LAK on r2SCAN geometries gives an O atom (neighbours Ga at 1.84 Å (which has 3 O), Zn at 1.97 Å (4 O), In at 2.15 Å (4 O); 2.6 Å from the defect) at an O vacancy holding one H (charge 0; as H on metal; the missing O was bonded to 1 Ga and 2 Zn; nearest metals Ga at 1.7 Å, Zn at 2.1 Å, In at 2.6 Å, Zn at 3.0 Å and Zn at 3.4 Å) in am-InGaZnO₄ (remark: a learned potential made the glass; this form is never the stable one in HSE06) a s-projected atomic spin population (PAW sphere) of 0.008 electrons and a p-orbital spin population in the atom's PAW sphere of 0.089 electrons.
LAK on r2SCAN geometries predicts that an In atom (bonded to 6 O at 2.05 to 2.26 Å) in amorphous 4:2:3 indium-gallium-zinc oxide (defect-free, melt-quenched sample 2) (remark: such values missed their lab check, which had only other elements; a learned potential made the glass) has a nuclear quadrupole interaction constant C_Q(¹¹⁵In) of -122 MHz.
transition-state theory on PBE0-D3(BJ) with Lindemann falloff gives the gas-phase reaction Si(CH3)3(OCH(CH2N(CH3)2)(CH3)) → CH3N(CH3)CH2C(CH3)O + SiH(CH3)3 (remark: the same calculation in ωB97M-V missed its lab check on main-group rates) a log10 k(T, p) in s⁻¹ for T = 300 °C, p = 100 Pa, bath gas N₂ of -12.8.
rev-vdW-DF2 predicts that the CH₃CH(CH₂)OH/Cu(111) adsorption system (remark: this method missed its lab check) has a formation energy relative to CH₄(g), H₂O(g) and H₂(g) of 2.62 eV.